We ran r²SCAN on monoclinic La2Au2CuPt3 [Cm] (+2.4% biaxial strain parallel to (001)) (remark: doubtful) and found that its density of states within about 0.2 eV of the Fermi energy is 0.298 states/eV per atom and its energy relative to the unstrained structure is 8.925 meV atom⁻¹. When monoclinic NbWAl6 [C2/m] is calculated with GGA-PBEsol, the enthalpy of formation is -0.26 eV atom⁻¹. We ran AM05 on LiSc2Ni [P4/mmm] (remark: doubtful: it includes the strain energy of another functional's geometry) and found that its enthalpy of formation is -0.15 eV atom⁻¹. We ran PET-OMAD-S (machine-learned potential) on tetragonal CuAuInAlTe4 [I-4] (+1.6% biaxial strain parallel to (110)) and found that its energy relative to the unstrained structure is 3.984 meV atom⁻¹ and its mean in-plane stress (negative in compression) is 1.341 GPa. When AlGaB4 [Fddd] is calculated with SevenNet-l3i5 (machine-learned potential), the enthalpy of formation is 0.16 eV atom⁻¹. When trigonal Ti2SnSSe5 [P3m1] (using the Hf2SnSSe5 cell parameters) is calculated with DFT-LDA (remark: doubtful: the gap is so narrow that the bands may be crossed or inverted), the computed energy band gap is 0.04 eV. When Mg2BeHg9S6Te6 [Cm] is calculated with HSE (remark: doubtful: it includes the strain energy of another functional's geometry), the enthalpy of formation is -0.40 eV atom⁻¹. When monoclinic Ba2InGaO5 [Cm] (+1% biaxial strain parallel to (001)) is calculated with CAM-B3LYP, the computed lowest direct band-gap energy E_dir is 6.652 eV. When monoclinic NiSi2 [C2/m] is calculated with PBEsol+DMFT, the largest persistent d-electron local moment in the paramagnet is 0.034 μ_B, the maximum instantaneous local moment of a d shell is 0.983 μ_B and the quasiparticle mass enhancement is 1.073. When trigonal In2CuAu3Sn3 [P3m1] is calculated with HSE (remark: doubtful: it includes the strain energy of another functional's geometry), the enthalpy of formation is -0.14 eV atom⁻¹. We ran r²SCAN on triclinic BaAu2SiS3Se [P1] (using the BaAg2SiS3Se cell parameters) and found that its median photon energy hν for optical transitions is 5.343 eV. When WPd2NiGe2 [P-4m2] (at 6 GPa) is calculated with SevenNet-l3i5 (machine-learned potential), the V/N is 14.5 Å^3/atom. When monoclinic C4H8CuN2O4 [P2_1/c] (under 4 GPa pressure) is calculated with rVV10, the net magnetic moment μ is 0.05 μB per atom. We ran GAM on tetragonal Pd2NiSn [P4/mmm] and found that its enthalpy of formation is -0.49 eV atom⁻¹. When tetragonal TiVO4 [I4_1md] is calculated with HSE, the highest spin moment of any atom is 0.985 μ_B. When orthorhombic SrNiF4 [Cmcm] is calculated with WC, the highest spin moment of any atom is 1.716 μ_B. When tetragonal TiCo4Al3 [I4/mmm] is calculated with PET-OMat-S (machine-learned potential), the V/N is 12.0 Å^3/atom. We ran GGA-PBEsol on tetragonal Y2Co2In [P4/mbm] and found that its C44 is 55.92 GPa, its isotropic Poisson ratio (VRH) is 0.306, its aggregate compressional wave velocity VP is 4.525 km/s, its polycrystalline transverse sound velocity is 2.392 km/s and its θD^el is 298.0 K. We ran B1WC on monoclinic In3PAsSb [Pm] (uniaxially strained by -3.6% along [100]) (remark: doubtful) and found that its computed energy band gap is 0.30 eV. We ran rSCAN on trigonal SbSeBr [P3m1] (P3m1-ordered, unlike-pair fraction 38%) (remark: doubtful: it includes the strain energy of another functional's geometry) and found that its enthalpy of formation is -0.51 eV atom⁻¹. We ran r2SCAN+rVV10 on orthorhombic MnNiSeS [Pmm2] (uniaxially strained by -1% along [010]) and found that its V/N is 17.1 Å^3/atom. We ran RPA@r2SCAN on VCu2 [Immm] and found that its enthalpy of formation is 0.12 eV atom⁻¹. We ran HSE on tetragonal HfZr2TiO8 [I4/mmm] and found that its computed energy band gap is 3.22 eV. We ran r2SCAN+D3(BJ) on orthorhombic CTe2 [Cmce] and found that its frequency of the lowest Γ-point optical mode (negative values denote imaginary frequencies) is 28.07 cm^-1. We ran HSE on KBa2BiO5 [Immm] (-1.5% biaxial strain in the (010) plane) and found that its conduction-band effective mass is 0.67 m₀. We ran SevenNet-l3i5 (machine-learned potential) on orthorhombic Sc3RhCu2Ge3 [Amm2] and found that its B0 is 116 GPa. When hexagonal CrSn2 [P6_222] is calculated with PET-OMat-S (machine-learned potential), the frequency of the lowest Γ-point optical mode (negative values denote imaginary frequencies) is -44.51 cm^-1. When orthorhombic ordered Ba0.25Ca0.75O [Cmmm] is calculated with r²SCAN, the enthalpy of formation is -3.03 eV atom⁻¹. We ran HSEsol on trigonal Re3Si2Te6 [P-31c] and found that its computed energy band gap is 0.00 eV. We ran GGA-PBEsol on In2O6BrCl [R3m] and found that its mh* (harmonic average over directions) is 2.061 m₀, its Hill shear modulus is 8.51 GPa, its polycrystalline Young's modulus (Hill) is 21.92 GPa, its C11 is 41.40 GPa and its C12 is 18.83 GPa. When tetragonal In4Ga3AlAs8 [P-4m2] is calculated with TASK (remark: doubtful), the R(589 nm) is 29.99 %, the real refractive index (589 nm) is 3.395, the extinction coefficient at 589 nm is 0.284 and the real refractive index (193 nm) is 1.681. When tetragonal Ni4Cu3 [I4/mmm] is calculated with r²SCAN (remark: doubtful), the enthalpy of formation is 0.10 eV atom⁻¹.